First-principles data

ωB97M-V/SMD//B3LYP-D4 with no outer waters gives the aqueous conversion of [Hf(OH)2(H2O)6]²⁺ (dodecahedral, singlet) to [Hf(OH)2(H2O)4]²⁺ (octahedral, singlet) (balanced by liquid water) (remark: not checked against measurements) a standard Gibbs energy difference (products − reactants) at 25 °C of -8.2 kJ mol⁻¹. r2SCAN-D4/SMD//B3LYP-D4 with no outer waters gives the aqueous conversion of [Ru(C6H5O7)(H2O)3] (octahedral, doublet, ligand bound by 1 alcohol O and 2 carboxyl O, protonated at carboxyl O) to [Ru(C6H6O7)(OH)(H2O)3] (octahedral, doublet, ligand bound by 1 alcohol O and 1 carboxyl O, protonated at carboxyl O ×2) (balanced by liquid water; ligand, in any protonation state: citrate) (remark: not checked against measurements) a standard Gibbs energy difference (products − reactants) at 25 °C of 25.7 kJ mol⁻¹. PBE0-D3(BJ)/SMD//B3LYP-D4 with no outer waters gives the aqueous conversion of [Ga(CH3S)(H2O)5]²⁺ (octahedral, singlet, ligand bound by 1 thiol S) to [Ga(CH3S)(H2O)4]²⁺ (trigonal bipyramidal, singlet, ligand bound by 1 thiol S) (balanced by liquid water; ligand, in any protonation state: methanethiolate) (remark: not checked against measurements) a standard Gibbs energy difference (products − reactants) at 25 °C of 13.9 kJ mol⁻¹. r2SCAN-D4/SMD//B3LYP-D4 with no outer waters gives the aqueous conversion of [MoO2(C3H2O4)(OH)(H2O)]⁻ (distorted octahedral, singlet, ligand bound by 2 carboxyl O) to [MoO2(C3H2O4)(OH)]⁻ (trigonal bipyramidal, singlet, ligand bound by 2 carboxyl O) (balanced by liquid water; ligand, in any protonation state: malonate) (remark: not checked against measurements) a standard Gibbs energy difference (products − reactants) at 25 °C of 3.6 kJ mol⁻¹. LC-ωPBE-D3(BJ)/SMD//B3LYP-D4 with no outer waters gives the aqueous conversion of [Ga(C6H4NO2)(H2O)4]²⁺ (octahedral, singlet, ligand bound by 1 carboxyl O and 1 ring N) to [Ga(C6H5NO2)(OH)(H2O)4]²⁺ (octahedral, singlet, ligand bound by 1 carboxyl O, protonated at ring N) (balanced by liquid water; ligand, in any protonation state: picolinate) (remark: not checked against measurements) a standard Gibbs energy difference (products − reactants) at 25 °C of 29.0 kJ mol⁻¹. ωB97M-V/SMD//B3LYP-D4 with 12 explicit outer waters and a learned potential's vibrations predicts that the aqueous conversion of [Zn(HO2)(OH)(H2O)3] (trigonal bipyramidal, singlet, ligand bound by 1 O, protonated at O) to [Zn(HO2)(OH)(H2O)2] (tetrahedral, singlet, ligand bound by 1 O, protonated at O) (balanced by liquid water; ligand, in any protonation state: peroxide) (remark: not checked against measurements; unsure by about 10 kJ/mol) has a standard Gibbs energy difference (products − reactants) at 25 °C of 8.0 kJ mol⁻¹. LC-ωPBE-D3(BJ)/SMD//B3LYP-D4 with no outer waters gives the aqueous conversion of [MoO2(PO4)(OH)(H2O)]²⁻ (distorted octahedral, singlet, ligand bound by 2 phosphoryl O) to [MoO3(HPO4)(H2O)]²⁻ (octahedral, singlet, ligand bound by 2 phosphoryl O, protonated at phosphoryl O) (balanced by liquid water; ligand, in any protonation state: phosphate) (remark: not checked against measurements) a standard Gibbs energy difference (products − reactants) at 25 °C of 5.7 kJ mol⁻¹. LC-ωPBE-D3(BJ)/SMD//B3LYP-D4 with no outer waters predicts that the aqueous conversion of [Ni(C6H5O7)(OH)(H2O)2]²⁻ (octahedral, triplet, ligand bound by 1 alcohol OH and 2 carboxyl O, protonated at coordinated alcohol O) to [Ni(C6H5O7)(OH)(H2O)3]²⁻ (octahedral, triplet, ligand bound by 1 alcohol OH and 1 carboxyl O, protonated at coordinated alcohol O) (balanced by liquid water; ligand, in any protonation state: citrate) (remark: not checked against measurements) has a standard Gibbs energy difference (products − reactants) at 25 °C of 37.8 kJ mol⁻¹. ωB97M-V/SMD//B3LYP-D4 with no outer waters predicts that the aqueous conversion of [Zr(CH3O3S)(OH)3(H2O)2] (distorted octahedral, singlet, ligand bound by 1 sulfuryl O) to [Zr(CH3O3S)(OH)3(H2O)] (trigonal bipyramidal, singlet, ligand bound by 1 sulfuryl O) (balanced by liquid water; ligand, in any protonation state: methanesulfonate) (remark: not checked against measurements) has a standard Gibbs energy difference (products − reactants) at 25 °C of 23.3 kJ mol⁻¹. ωB97M-V/SMD//B3LYP-D4 with 12 explicit outer waters and a learned potential's vibrations predicts that the aqueous conversion of [Sc(C5H7O2)(H2O)5]²⁺ (capped trigonal prismatic, singlet, ligand bound by 2 carbonyl O) to [Sc(C5H7O2)(H2O)6]²⁺ (square antiprismatic, singlet, ligand bound by 2 carbonyl O) (balanced by liquid water; ligand, in any protonation state: acetylacetonate) (remark: not checked against measurements; unsure by about 10 kJ/mol) has a standard Gibbs energy difference (products − reactants) at 25 °C of 7.0 kJ mol⁻¹. LC-ωPBE-D3(BJ)/SMD//B3LYP-D4 with no outer waters gives the aqueous conversion of [Ba(OH)2(H2O)5] (distorted capped trigonal prismatic, singlet) to [Ba(OH)2(H2O)3] (trigonal bipyramidal, singlet) (balanced by liquid water) (remark: not checked against measurements) a standard Gibbs energy difference (products − reactants) at 25 °C of 6.4 kJ mol⁻¹. r2SCAN-D4/SMD//B3LYP-D4 with no outer waters predicts that the aqueous conversion of [CoCl5(H2O)]²⁻ (octahedral, singlet) to [CoCl5]²⁻ (trigonal bipyramidal, quintet) (balanced by liquid water) (remark: not checked against measurements; a closed shell was kept, though an open one is lower; a species may have a lower form) has a standard Gibbs energy difference (products − reactants) at 25 °C of -25.8 kJ mol⁻¹. LC-ωPBE-D3(BJ)/SMD//B3LYP-D4 with no outer waters predicts that the aqueous conversion of [Cu(C5H7O2)(H2O)] (distorted T-shaped, singlet, ligand bound by 2 carbonyl O) to [Cu(C5H7O2)(H2O)2] (T-shaped, singlet, ligand bound by 1 C) (balanced by liquid water; ligand, in any protonation state: acetylacetonate) (remark: not checked against measurements) has a standard Gibbs energy difference (products − reactants) at 25 °C of 21.9 kJ mol⁻¹. PBE0-D3(BJ)/SMD//B3LYP-D4 with no outer waters predicts that the aqueous conversion of [Ti(C6H5O7)(OH)3]²⁻ (distorted octahedral, singlet, ligand bound by 1 alcohol O and 2 carboxyl O, protonated at carboxyl O) to [Ti(C6H4O7)(OH)2(H2O)]²⁻ (octahedral, singlet, ligand bound by 1 alcohol O and 2 carboxyl O) (balanced by liquid water; ligand, in any protonation state: citrate) (remark: not checked against measurements) has a standard Gibbs energy difference (products − reactants) at 25 °C of 22.1 kJ mol⁻¹. r2SCAN-D4/SMD//B3LYP-D4 with no outer waters gives the aqueous conversion of [Mn(OH)3(H2O)3] (octahedral, quintet) to [Mn(OH)3(H2O)] (square planar, quintet) (balanced by liquid water) (remark: not checked against measurements) a standard Gibbs energy difference (products − reactants) at 25 °C of 13.9 kJ mol⁻¹. ωB97M-V/SMD//B3LYP-D4 with no outer waters gives the aqueous conversion of [Ba(C5H7O2)(H2O)7]⁺ (distorted tricapped trigonal prismatic, singlet, ligand bound by 2 carbonyl O) to [Ba(C5H7O2)(H2O)5]⁺ (capped octahedral, singlet, ligand bound by 2 carbonyl O) (balanced by liquid water; ligand, in any protonation state: acetylacetonate) (remark: not checked against measurements) a standard Gibbs energy difference (products − reactants) at 25 °C of -1.7 kJ mol⁻¹. r2SCAN-D4/SMD//B3LYP-D4 with no outer waters gives the aqueous conversion of [Co(CH2N5)(OH)(H2O)3] (trigonal bipyramidal, quartet, ligand bound by 1 ring N) to [Co(CH2N5)(OH)(H2O)4] (octahedral, quartet, ligand bound by 1 ring N) (balanced by liquid water; ligand, in any protonation state: 5-aminotetrazolate) (remark: not checked against measurements) a standard Gibbs energy difference (products − reactants) at 25 °C of 7.6 kJ mol⁻¹. LC-ωPBE-D3(BJ)/SMD//B3LYP-D4 with no outer waters gives the aqueous conversion of [Ti(C2O4)(OH)2(H2O)2] (distorted octahedral, singlet, ligand bound by 2 carboxyl O) to [TiO(C2O4)(H2O)4] (pentagonal bipyramidal, singlet, ligand bound by 2 carboxyl O) (balanced by liquid water; ligand, in any protonation state: oxalate) (remark: not checked against measurements) a standard Gibbs energy difference (products − reactants) at 25 °C of 25.9 kJ mol⁻¹. r2SCAN-D4/SMD//B3LYP-D4 with no outer waters gives the aqueous conversion of [TiOF(OH)3]²⁻ (distorted square pyramidal, singlet) to [TiF(OH)5]²⁻ (octahedral, singlet) (balanced by liquid water) (remark: not checked against measurements) a standard Gibbs energy difference (products − reactants) at 25 °C of 16.9 kJ mol⁻¹. PBE0-D3(BJ)/SMD//B3LYP-D4 with no outer waters predicts that the aqueous conversion of [MoO2(C6H5O2)(OH)(H2O)] (distorted octahedral, singlet, ligand bound by 1 phenolic O and 1 phenolic OH, protonated at coordinated phenolic O) to [MoO2(C6H5O2)(OH)] (trigonal bipyramidal, singlet, ligand bound by 1 phenolic O and 1 phenolic OH, protonated at coordinated phenolic O) (balanced by liquid water; ligand, in any protonation state: catecholate) (remark: not checked against measurements) has a standard Gibbs energy difference (products − reactants) at 25 °C of 0.0 kJ mol⁻¹. LC-ωPBE-D3(BJ)/SMD//B3LYP-D4 with no outer waters predicts that the aqueous conversion of [Ta(C4H4O5)(OH)3(H2O)] (distorted octahedral, singlet, ligand bound by 1 alcohol O and 1 carboxyl O, protonated at carboxyl O) to [Ta(C4H4O5)(OH)3] (octahedral, singlet, ligand bound by 1 alcohol O and 2 carboxyl O, protonated at carboxyl O) (balanced by liquid water; ligand, in any protonation state: L-malate) (remark: not checked against measurements) has a standard Gibbs energy difference (products − reactants) at 25 °C of -4.3 kJ mol⁻¹. LC-ωPBE-D3(BJ)/SMD//B3LYP-D4 with no outer waters gives the aqueous conversion of [ZrF(OH)3(H2O)2] (distorted octahedral, singlet) to [ZrF(OH)3(H2O)3] (pentagonal bipyramidal, singlet) (balanced by liquid water) (remark: not checked against measurements) a standard Gibbs energy difference (products − reactants) at 25 °C of 35.6 kJ mol⁻¹. ωB97M-V/SMD//B3LYP-D4 with no outer waters gives the aqueous conversion of [In(CH4N2S)(H2O)5]³⁺ (octahedral, singlet, ligand bound by 1 S) to [In(CH4N2S)(H2O)6]³⁺ (pentagonal bipyramidal, singlet, ligand bound by 1 S) (balanced by liquid water; ligand, in any protonation state: thiourea) (remark: not checked against measurements) a standard Gibbs energy difference (products − reactants) at 25 °C of 19.5 kJ mol⁻¹. ωB97M-V/SMD//B3LYP-D4 with no outer waters gives the aqueous conversion of [Ti(NH2O)(OH)3(H2O)] (roughly octahedral, singlet, ligand bound by 1 O on N and 1 amine N) to [Ti(NH2O)(OH)3] (trigonal bipyramidal, singlet, ligand bound by 1 O on N and 1 amine N) (balanced by liquid water; ligand, in any protonation state: hydroxylamine) (remark: not checked against measurements) a standard Gibbs energy difference (products − reactants) at 25 °C of -8.1 kJ mol⁻¹. r2SCAN-D4/SMD//B3LYP-D4 with no outer waters gives the aqueous conversion of [Cu(C3H3O4)(H2O)2] (distorted T-shaped, singlet, ligand bound by 1 carboxyl O, protonated at carboxyl O) to [Cu(C3H3O4)(H2O)] (linear, singlet, ligand bound by 1 carboxyl O, protonated at carboxyl O) (balanced by liquid water; ligand, in any protonation state: malonate) (remark: not checked against measurements) a standard Gibbs energy difference (products − reactants) at 25 °C of -0.6 kJ mol⁻¹. r2SCAN-D4/SMD//B3LYP-D4 with no outer waters predicts that the aqueous conversion of [Cr(HPO4)(H2O)5]⁺ (octahedral, quartet, ligand bound by 1 phosphoryl O, protonated at phosphoryl O) to [Cr(H2PO4)(OH)(H2O)4]⁺ (octahedral, quartet, ligand bound by 1 phosphoryl O, protonated at phosphoryl O ×2) (balanced by liquid water; ligand, in any protonation state: phosphate) (remark: not checked against measurements) has a standard Gibbs energy difference (products − reactants) at 25 °C of -2.5 kJ mol⁻¹. LC-ωPBE-D3(BJ)/SMD//B3LYP-D4 with no outer waters gives the aqueous conversion of [Zr(C2H5O2)(OH)3(H2O)] (distorted octahedral, singlet, ligand bound by 1 alcohol O and 1 alcohol OH, protonated at coordinated alcohol O) to [Zr(C2H5O2)(OH)3(H2O)2] (octahedral, singlet, ligand bound by 1 alcohol O, protonated at alcohol O) (balanced by liquid water; ligand, in any protonation state: ethylene glycol) (remark: not checked against measurements) a standard Gibbs energy difference (products − reactants) at 25 °C of 17.8 kJ mol⁻¹. ωB97M-V/SMD//B3LYP-D4 with 12 explicit outer waters and a learned potential's vibrations gives the aqueous conversion of [La(OH)3(H2O)5] (dodecahedral, singlet) to [La(OH)3(H2O)3] (trigonal prismatic, singlet) (balanced by liquid water) (remark: not checked against measurements; unsure by about 10 kJ/mol) a standard Gibbs energy difference (products − reactants) at 25 °C of 8.0 kJ mol⁻¹. LC-ωPBE-D3(BJ)/SMD//B3LYP-D4 with no outer waters gives the aqueous conversion of [Hg(C3H3O4)(OH)(H2O)2] (distorted seesaw, singlet, ligand bound by 1 carboxyl O, protonated at carboxyl O) to [Hg(C3H3O4)(OH)] (linear, singlet, ligand bound by 1 carboxyl O, protonated at carboxyl O) (balanced by liquid water; ligand, in any protonation state: malonate) (remark: not checked against measurements) a standard Gibbs energy difference (products − reactants) at 25 °C of -21.2 kJ mol⁻¹. LC-ωPBE-D3(BJ)/SMD//B3LYP-D4 with no outer waters predicts that the aqueous conversion of [Ta(C6H4O2)2(OH)(H2O)2] (pentagonal bipyramidal, singlet, ligand bound by 4 phenolic O) to [Ta(C6H4O2)(C6H5O2)(OH)2(H2O)2] (pentagonal bipyramidal, singlet, ligand bound by 3 phenolic O, protonated at phenolic O) (balanced by liquid water; ligand, in any protonation state: catecholate) (remark: not checked against measurements) has a standard Gibbs energy difference (products − reactants) at 25 °C of 16.8 kJ mol⁻¹. PBE0-D3(BJ)/SMD//B3LYP-D4 with no outer waters gives the aqueous conversion of [Ca(C6H4O2)(H2O)6] (capped octahedral, singlet, ligand bound by 1 phenolic O) to [Ca(C6H4O2)(H2O)7] (square antiprismatic, singlet, ligand bound by 1 phenolic O) (balanced by liquid water; ligand, in any protonation state: catecholate) (remark: not checked against measurements) a standard Gibbs energy difference (products − reactants) at 25 °C of 7.0 kJ mol⁻¹. PBE0-D3(BJ)/SMD//B3LYP-D4 with no outer waters gives the aqueous conversion of [Si(C7H4O3)(OH)3]⁻ (trigonal bipyramidal, singlet, ligand bound by 1 carboxyl O and 1 phenolic O) to [Si(C7H5O3)(OH)4]⁻ (trigonal bipyramidal, singlet, ligand bound by 1 phenolic O, protonated at carboxyl O) (balanced by liquid water; ligand, in any protonation state: salicylate) (remark: not checked against measurements) a standard Gibbs energy difference (products − reactants) at 25 °C of 29.3 kJ mol⁻¹.